* WMo3Se3S3Te2 (Pm), neutral Te vacancy (next to 1 Mo and 2 W), 24-atom cell, from the pure elements: r²SCAN+rVV10 (remark: doubtful: it includes the strain energy of another functional's geometry) E_f 2.04 eV
* Hf3TiO8 (hafnium titanium oxide) (I-42m, #121), neutral Hf vacancy (4-fold site), 24-atom cell, from the pure elements: PBE (remark: doubtful: it includes the strain energy of another functional's geometry) E_f 16.61 eV
* HfZrS4 (hafnium zirconium sulfide) (P-3m1, #164), neutral S vacancy (next to 3 Hf), 24-atom cell, from the pure elements: MACE-MPA-0+D3(BJ) (machine-learned potential) E_f 3.72 eV
* CdHgSe2 (cadmium mercury selenide) (P1, #1), neutral Se vacancy (site 4 of 6), 24-atom cell, from the pure elements: r²SCAN+D4 (remark: doubtful: it includes the strain energy of another functional's geometry) E_f 1.65 eV
* Ge7C (P-43m, #215), neutral Cu interstitial defect, 32-atom cell, Ge-rich: PBE E_f 0.92 eV
* KLuS2 (potassium lutetium sulfide) (R-3m, #166), neutral S self-interstitial, 28-atom cell, from the pure elements: WC (remark: doubtful: it includes the strain energy of another functional's geometry) E_f 1.16 eV
* CdZn4S4Se (Cm), neutral S vacancy (site 1 of 4), 30-atom cell, from the pure elements: PET-OMat-S (machine-learned potential) E_f 3.60 eV
* ZrTiN (zirconium titanium nitride) (Pmn21, #31), neutral Ti antisite on the Zr site, 24-atom cell, from the pure elements: PET-OMat-S (machine-learned potential) E_f -0.01 eV
* LaYO3 (lanthanum yttrium oxide) (Cm, #8), neutral La vacancy, under +4.5% of biaxial strain in the (10-10) plane, 30-atom cell, from the pure elements: PBE E_f 11.66 eV
* IrSb3 (Im-3), neutral Ir vacancy, 32-atom cell, Sb-rich: PBEsol (remark: doubtful) E_f 1.50 eV
* InAlPAs (P3m1), neutral In vacancy, 36-atom cell, from the pure elements: PBE (remark: doubtful) E_f 2.47 eV
* Hf3Zr3CN5 (Cm), neutral C-on-N antisite (site 5 of 5), 36-atom cell, from the pure elements: MACE-MPA-0 (machine-learned potential) E_f 1.57 eV
* Ge3Si3N8 (R3, #146), neutral O interstitial defect, 28-atom cell, from the pure elements: PBE E_f 0.81 eV
* Mg2TiGeO6 (R3, #146), neutral Cu interstitial defect, 40-atom cell, from the pure elements: MACE-MPA-0 (machine-learned potential) E_f 3.10 eV
* La5YO9 (lanthanum yttrium oxide) (R3, #146), neutral La vacancy (site 3 of 3), 30-atom cell, from the pure elements: PBEsol E_f 12.89 eV
* Ge7Si5 (R3, #146), neutral Si vacancy (site 5 of 5), 24-atom cell, Ge-rich: PET-OMAD-S (machine-learned potential) E_f 2.52 eV
* orthorhombic YNiO3, neutral O vacancy (5-fold site), 40-atom cell, from the pure elements: r2SCAN (remark: doubtful: it includes the strain energy of another functional's geometry) E_f 2.75 eV
* Ti2PtAu intermetallic (P4/mmm, #123), neutral Pt antisite on the Ti site, 32-atom cell, from the pure elements: PET-OMat-S (machine-learned potential) E_f -0.02 eV
* CsNC (Amm2, #38), neutral C antisite on the N site, 36-atom cell, from the pure elements: r2SCAN (remark: doubtful: it includes the strain energy of another functional's geometry) E_f 4.65 eV
* Li4Co3OF8 (Cm, #8), neutral Li vacancy (site 4 of 4), 48-atom cell, from the pure elements: PBEsol E_f 3.18 eV
* MoW3S8 (molybdenum tungsten sulfide) (Imm2, #44), neutral S vacancy (site 3 of 4), 24-atom cell, from the pure elements: PBE+D3(BJ) E_f 3.40 eV
* In2Ga5P7 (indium gallium phosphide) (Imm2, #44), neutral Ga antisite on the P site (site 1 of 4), 28-atom cell, from the pure elements: r2SCAN E_f 2.41 eV
* MgMo4Al intermetallic (C2/m, #12), neutral Mo antisite on the Mg site, 36-atom cell, from the pure elements: r²SCAN+rVV10 (remark: doubtful: it includes the strain energy of another functional's geometry) E_f -0.77 eV
* HfTi2N3 (I4/mmm), neutral Hf-on-Ti antisite, 30-atom cell, from the pure elements: PET-OMat-S (machine-learned potential) E_f -0.03 eV
* CdZn2S3 (R3), neutral Zn vacancy (site 2 of 2), 24-atom cell, from the pure elements: SevenNet-l3i5+D3(BJ) (machine-learned potential) E_f 3.73 eV
* L21 Ni2MnIn, neutral In vacancy, 32-atom cell, from the pure elements: r2SCAN (remark: doubtful: it includes the strain energy of another functional's geometry) E_f 2.15 eV
* Al2NP (P3m1, #156), neutral Al antisite on the P site, 36-atom cell, from the pure elements: r2SCAN (remark: doubtful: it includes the strain energy of another functional's geometry) E_f 4.22 eV
* TaSn2S5Se, neutral Sn vacancy in a sheet, 36-atom cell, from the pure elements: PBEsol E_f 3.19 eV
* MgZnO2 (R-3m), neutral O vacancy, 28-atom cell, from the pure elements: AM05 (remark: doubtful: it includes the strain energy of another functional's geometry) E_f 5.38 eV
* La2O3 (lanthanum oxide) (C2/m, #12), neutral La self-interstitial, under -2.4% of biaxial strain in the (10-10) plane, 30-atom cell, O-rich: MACE-MPA-0 (machine-learned potential) E_f 12.97 eV
* Cu2InGaO4 (copper indium gallium oxide) (P-3m1, #164), neutral In vacancy, 32-atom cell, from the pure elements: PBE E_f 5.22 eV
* Na6GeSe (P-6m2, #187), neutral Na vacancy (9-fold site), 24-atom cell, from the pure elements: PW91 (remark: doubtful: it includes the strain energy of another functional's geometry) E_f 0.66 eV